Computed values

CdHg4S4Se (R3m) by vdW-DF3-opt2 (remark: doubtful: it includes the strain energy of another functional's geometry) => formation energy per atom -0.3 eV atom⁻¹
ordered KBr0.2I0.8 (I4/mmm) by DFT (PBEsol) => formation energy per atom -1.7 eV atom⁻¹
AgAlS2 (R-3m) by PET-MAD-S 1.6 (machine-learned potential) => formation energy per atom -0.9 eV atom⁻¹
Fr2CsAgF6 (Fm-3m) by PET-MAD-S 1.6 (machine-learned potential) => formation energy per atom -2.3 eV atom⁻¹
Mg2NiAu (Fm-3m) by hybrid DFT (HSE06) => formation energy per atom -0.4 eV atom⁻¹
NaAgCd4Ga2Se8 (Pm) by DFT (r2SCAN) => formation energy per atom -0.8 eV atom⁻¹
AlSb (Pa-3) by MS1 => formation energy per atom -0.1 eV atom⁻¹; vs experimental value: AlSb (zincblende, F-43m): formation enthalpy = -50.4 kJ/mol (298.15 K)
Ti3AgGa2 (P4/mmm) by DFT (PBEsol) => formation energy per atom -0.4 eV atom⁻¹
BeHg3Se2Te2 (Cmm2) by DFT (r2SCAN) => formation energy per atom -0.3 eV atom⁻¹
HgMn3STe3 (Amm2) by hybrid DFT (HSE06) (remark: not the ground state) => formation energy per atom -0.6 eV atom⁻¹
HfNiGe2 (P4/nmm) by hybrid DFT (HSE06) => formation energy per atom -0.5 eV atom⁻¹
YScInGa (F-43m) by MACE-MPA-0 (machine-learned potential) => formation energy per atom -0.5 eV atom⁻¹